Calculated properties

When the (001) surface of rocksalt InP (#225) (5.5 Å thick film) is calculated with DFT (LDA), the DOS near E$_F$ (about ±0.2 eV) is 0.682 states/eV per atom.
We ran AM05 on the (100) surface of tetragonal GeAs (13.1 Å thick film) and found that its DOS near E$_F$ (about ±0.2 eV) is 0.520 states/eV per atom.
When the (110) surface of Ni (3.7 Å thick film) is calculated with DFT-PBEsol, the DOS near E$_F$ (about ±0.2 eV) is 1.834 states/eV per atom, the spin polarization P close to the Fermi level is -82.97 % and the maximum spin magnetic moment on a single atom is 0.833 Bohr magnetons.
We ran DFT-PBEsol on the (001) surface of FeB-type TiSi (#62) (12.3 Å thick film) and found that its DOS near E$_F$ (about ±0.2 eV) is 0.755 states/eV per atom.
We ran RPBE on the (001) surface of rutile-type RuO$_2$ (4.6 Å thick film) and found that its DOS near E$_F$ (about ±0.2 eV) is 0.655 states/eV per atom.
We ran PBE+D3(BJ) on a sheet of LaYTe6 (Amm2) (1 layer) and found that its DOS near E$_F$ (about ±0.2 eV) is 0.227 states/eV per atom.
We ran DFT (r2SCAN) on the (001) surface of CaBi$_2$ intermetallic (#63) (4.5 Å thick film) and found that its DOS near E$_F$ (about ±0.2 eV) is 0.844 states/eV per atom.
When the (11-20) surface of tantalum lead selenide (TaPbSe$_2$) (#187) (6.8 Å thick film) is calculated with DFT-PBEsol (remark: doubtful), the DOS near E$_F$ (about ±0.2 eV) is 0.308 states/eV per atom.
When the (110) surface of TiGeSi (#43) (8.5 Å thick film) is calculated with DFT-PBEsol, the DOS near E$_F$ (about ±0.2 eV) is 0.513 states/eV per atom.
When the (110) surface of TiNbRu2 (Fm-3m) (4.4 Å film) is calculated with DFT (LDA), the DOS near E$_F$ (about ±0.2 eV) is 0.903 states/eV per atom.
We ran DFT-PBEsol on the (11-20) surface of Mg$_2$NiZnSn$_2$ intermetallic (#160) (4.4 Å thick film) and found that its DOS near E$_F$ (about ±0.2 eV) is 0.645 states/eV per atom.
We ran optB88-vdW on the (100) surface of LaRhGe3 (I4mm) (4.5 Å film) and found that its DOS near E$_F$ (about ±0.2 eV) is 0.758 states/eV per atom.
When the (010) surface of TaWMo (Fmm2) (4.5 Å film) is calculated with DFT-PBE, the DOS near E$_F$ (about ±0.2 eV) is 1.116 states/eV per atom.
We ran DFT-PBE on the (11-20) surface of cobalt nickel silicide (CoNiSi$_4$) (#166) (5.7 Å thick film) and found that its DOS near E$_F$ (about ±0.2 eV) is 0.579 states/eV per atom.
We ran DFT-PBE on the (001) surface of WGeSi (Cmcm) (4.6 Å film) and found that its DOS near E$_F$ (about ±0.2 eV) is 0.787 states/eV per atom.
When the (10-10) surface of nickel germanide (Ni$_2$Ge) (#194) (10.3 Å thick film) is calculated with DFT-PBEsol, the DOS near E$_F$ (about ±0.2 eV) is 0.635 states/eV per atom.
When the (001) surface of orthorhombic NiSi (#62) (8.5 Å thick film) is calculated with DFT (r2SCAN), the DOS near E$_F$ (about ±0.2 eV) is 0.488 states/eV per atom.
We ran DFT (r2SCAN) on the (100) surface of GeSi$_2$C$_2$Sn (#44) (4.7 Å thick film) and found that its DOS near E$_F$ (about ±0.2 eV) is 0.323 states/eV per atom.
We ran DFT-PBE on the (110) surface of Fe$_2$Co$_2$PtNi intermetallic (#123) (8.2 Å thick film) (remark: doubtful) and found that its DOS near E$_F$ (about ±0.2 eV) is 0.877 states/eV per atom and its spin polarization P close to the Fermi level is -71.48 %.
When the (001) surface of TiMo$_2$ intermetallic (#69) (19.7 Å thick film) is calculated with DFT (r2SCAN), the DOS near E$_F$ (about ±0.2 eV) is 0.963 states/eV per atom.
We ran DFT (r2SCAN) on the (110) surface of LiBi (P4/mmm) (14.2 Å film) and found that its DOS near E$_F$ (about ±0.2 eV) is 0.397 states/eV per atom.
We ran vdW-DF-C09 on the (110) surface of PtCoGeSi (#99) (7.0 Å thick film) and found that its DOS near E$_F$ (about ±0.2 eV) is 0.650 states/eV per atom.
When the (0001) surface of corundum-type Ti$_2$O$_3$ (#167) (9.3 Å thick film) is calculated with DFT-PBE, the DOS near E$_F$ (about ±0.2 eV) is 1.048 states/eV per atom.
We ran rev-vdW-DF2 on the (010) surface of NiAl$_3$ intermetallic (#12) (6.9 Å thick film) and found that its DOS near E$_F$ (about ±0.2 eV) is 0.479 states/eV per atom.